First-principles data

r²SCAN+rVV10 predicts that AlSe in P-6m2, no. 187 has a √⟨u²⟩ per Cartesian component for Al at 298 K of 0.116 Å and a √⟨u²⟩ per Cartesian component for Se at 298 K of 0.114 Å.